DFT results

crystal  theory  remark  d(Ni–C) at the transition state for the bond being cleaved [angstrom]  carbon-hydrogen distance in the activated complex (bond being formed) [angstrom]  imaginary frequency of the transition state (magnitude, rigid slab) [1/cm]  net Bader charge of the adsorbate at the transition state [e]  zero-point vibrational energy correction to the forward reaction barrier [eV]
reaction NiCp2* + H* → Ni(Cp)* + CpH* on Ni/Si-terminated NiSi(111)  rev-vdW-DF2  the surface itself rearranges; the saddle is only one stage's, and another may be higher; DFT didn't follow the whole path  1.92  1.57  907  -1.40  -0.11